Calculated properties

α-quartz SiO₂(0001) with a silanol number of 9.7 OH/nm² (all geminal), etch step (*O)Si(OH)3 + H2O(g) → *OH + Si(OH)4(g) (H2O breaking the last Si-O back bond, with a neighbouring group of the surface as the proton's relay; once the site has reacted with 1 H2O), 1.44 nm² cell by HSE06-D3(BJ)//r2SCAN+rVV10 with a ωB97M-V cluster correction (remark: r2SCAN+rVV10 missed its lab check on barriers; a higher saddle may lie on the way) => Ea (from the adsorbed state) 1.87 eV, transition state energy ETS referenced to the free reactants 1.27 eV, Ea,rev (from adsorbed products) 1.46 eV